Q: What does HISS give for an Ga3≡N• dangling bond near the Si3N4/polar Al0.25Ga0.75N interfaces (0.9 Å into the Al0.25Ga0.75N from interface 2, the N face, (000-1), of Al0.25Ga0.75N against Si3N4, total charge 0, reaction: N-H + H′2 → N-H′ + HH′) (remark: one path at one site in one model; an end point may not be fully relaxed; the path dips below its end; not checked against measurements)?
A: The E_final − [E(isolated neutral passivated site) + E(H2, gas)] is 0.81 eV.

Task: estimate the r²SCAN+rVV10 result for a free-standing (110) film of 6 cation layers cut from tetragonal (P42/nmc) Hf0.5Zr0.5O2 (indexed on a 3.6 × 3.6 × 5.2 Å cell, Hf and Zr in alternate planes, with 2 × (O added as a peroxide) on each face per 26 Å² cell) (remark: not checked against measurements; it may have no barrier to the lower form; only metastable).
Answer: surface stress component parallel to the 5.06 Å lattice vector (positive = tensile) -2.69 N/m, τ⊥ (surface stress normal to the 5.06 Å cell edge, tension positive) -1.12 N/m and absolute value of the shear surface stress τxy with x parallel to the 5.06 Å lattice vector 0.04 N/m